First-principles data

* VF3 (space group R-3c, No. 167), element: V: r2SCAN+U+V mean U by linear response in r2SCAN 5.47 eV, mean V to the ligands by linear response in r2SCAN 1.36 eV
* Cs2CuMnF6 (space group I4/mmm, No. 139), element: Cu: r2SCAN+U+V mean U by linear response in r2SCAN 6.22 eV, mean V to the ligands by linear response in r2SCAN 1.33 eV